Computed values

Within r²SCAN, Ge3Sn3Se4Te2 (C2/m, #12) is found to have a mean distance between the germanium site and the 6 closest atoms of 3.007 Å.